{"compound": "gaseous GaMe2(SH)", "system": "name: dimethyl(sulfanyl)gallium", "method": "binary-encounter-Bethe (BEB) theory on Hartree-Fock orbitals with an ωB97M-V threshold", "remark": "not checked against measurements", "total EI cross section (70 eV) [Å²]": 12.8, "total EI cross section (100 eV) [Å²]": 12.3, "total EI cross section (200 eV) [Å²]": 9.68, "total EI cross section (500 eV) [Å²]": 5.76, "total EI cross section (1000 eV) [Å²]": 3.55}
{"compound": "gaseous Fe(OH)2", "system": "name: dihydroxoiron", "method": "binary-encounter-Bethe (BEB) theory on Hartree-Fock orbitals with an ωB97M-V threshold", "remark": "not checked against measurements; Hartree-Fock's electronic state may differ from DFT's", "total EI cross section (70 eV) [Å²]": 6.80, "total EI cross section (100 eV) [Å²]": 7.03, "total EI cross section (200 eV) [Å²]": 6.23, "total EI cross section (500 eV) [Å²]": 4.07, "total EI cross section (1000 eV) [Å²]": 2.59}
{"compound": "gaseous SiCl(OH)2", "system": "name: chlorodihydroxosilicon", "method": "binary-encounter-Bethe (BEB) theory on Hartree-Fock orbitals with an ωB97M-V threshold", "remark": "not checked against measurements", "total EI cross section (70 eV) [Å²]": 8.97, "total EI cross section (100 eV) [Å²]": 8.90, "total EI cross section (200 eV) [Å²]": 7.25, "total EI cross section (500 eV) [Å²]": 4.34, "total EI cross section (1000 eV) [Å²]": 2.65}
{"compound": "gaseous AlCl(SMe)", "system": "name: chloro(methanethiolato)aluminium", "method": "binary-encounter-Bethe (BEB) theory on Hartree-Fock orbitals with an ωB97M-V threshold", "remark": "not checked against measurements", "total EI cross section (70 eV) [Å²]": 12.8, "total EI cross section (100 eV) [Å²]": 12.0, "total EI cross section (200 eV) [Å²]": 9.02, "total EI cross section (500 eV) [Å²]": 5.07, "total EI cross section (1000 eV) [Å²]": 3.01}